Crystal  Space group  Functional  Bulk modulus [GPa]
tetragonal Al2Ti6N  I4/mmm  DFT-r2SCAN  144